Formula; System; Functional; Remark; Hf 4f7/2 core-level shift with respect to the substrate line [eV]
hydroxylated monoclinic HfO2(-111), with 2.3 terminal OH and 2.3 bridging OH per nm²; "surface Hf atom (bonded to 7 O; 1.8 Å below the adsorbate-free surface's top heavy atom) beside intact adsorbed TaCl5, coverage 0.76 per nm²"; PBEsol ΔSCF on r2SCAN+rVV10 geometries; "its lab check passed, but had no case like this; a bond of the surface opens; less sure for a transition metal in a compound"; 0.16